Computed values

[r2SCAN+rVV10 with HSE06 band edges] Pm-3m YB6(110) on Pm-3m KMgF3(100) (remark: this method failed a lab check: a barrier's change between two metals on one substrate): n-type Schottky barrier = 2.62 eV, p-type Schottky barrier = 7.17 eV
[r2SCAN] LaSc26Bi13 (space group Amm2): r2SCAN-calculated adhesion work W_adh at the interface with MgO(001) = 0.54 J m-2
[r2SCAN] Zr2Ta2GaB6 (space group P3m1): net magnetic moment μ = 0.0 μB per atom
[r2SCAN+rVV10] VSe2–1L-phosphorene interface: unrelaxed interfacial cleavage energy = 0.318 J m-2, sheet-to-surface distance = 3.41 Å, contact work function = 5.20 eV, vacuum level (VL) shift due to the added sheet = -0.0737 eV